Simulation summary

Compound & Symmetry & Method & Result \\
\hline
Pb2ZnSnS4 & Pmm2 & r2SCAN meta-GGA & ρ 6.228 g/cm^3; ⟨dNN⟩ 2.688 Å; lattice parameter a 3.962 Å; unit cell dimension b 5.803 Å; c-axis length 8.427 Å; avg. NN distance at the Zn site (6 neighbors) 2.762 Å \\
Fe3Mn & P2/m & rev-vdW-DF2 & atomic volume 10.9 Å3/atom \\